First-principles data

## Zr3ZnN (Cmcm)
HSE results
calculated band gap E$_g$: 0.00 eV

## SrRhSn (P4/nmm), (100) surface, 6.7 Å film
WC results
calculated band gap E$_g$: 0.00 eV

## Sc$_3$Pt$_2$Ga$_3$, (10$\bar{1}$0)-cut slab, about 12 Å thick, orientation given in the ordered crystal's axes, with iridium in place of the outermost platinum
HISS results
calculated band gap E$_g$: 0.00 eV

## Nb2W3Mo4 (P-3m1), (11-20) surface, 4.5 Å film
GGA-PBEsol results
calculated band gap E$_g$: 0.00 eV

## Cr$_2$TaNbC$_4$ (R$\bar{3}$m)
PBEsol+DMFT results
calculated band gap E$_g$: 0.00 eV

## Ag$_3$Sn$_4$ (C2/m), (001) facet, film 11.1 angstroms in thickness
LDA results
calculated band gap E$_g$: 0.00 eV

## BaIrPtGa$_2$ (P4/nmm), (100) facet, film 10.9 angstroms in thickness
HSE results
calculated band gap E$_g$: 0.00 eV

## FeSO$_4$ (Pmn2$_1$), (100) facet, film 5.9 angstroms in thickness
HSE results
remark: not the ground state
calculated band gap E$_g$: 4.15 eV

## Ca3Pd2Ag (P4/mmm)
LDA results
calculated band gap E$_g$: 0.00 eV

## Mg$_2$Tl (P$\bar{6}$2m)
r2SCAN-L results
calculated band gap E$_g$: 0.00 eV

## Ti$_4$In, (010)-cut slab, film thickness ca. 8 Å, Miller indices {001} in the underlying tetragonal lattice, Tl substitution at the outermost In positions
HSE results
calculated band gap E$_g$: 0.00 eV

## Mg$_5$Se$_4$Te (I$\bar{4}$m2)
r²SCAN results
calculated band gap E$_g$: 2.53 eV

## Ba$_2$PbF$_6$ (Immm)
r²SCAN results
calculated band gap E$_g$: 5.38 eV

## RhZn$_2$Ga (P6$_3$/mmc), (0001) facet, film 15.8 angstroms in thickness
HSE results
calculated band gap E$_g$: 0.00 eV

## CsCl-type LiTl, (110) facet, film 21.7 angstroms in thickness
HISS results
calculated band gap E$_g$: 0.00 eV

## Ti$_2$GaC MAX phase (P6$_3$/mmc), (11$\bar{2}$0) facet, film 7.6 angstroms in thickness
HSE results
calculated band gap E$_g$: 0.00 eV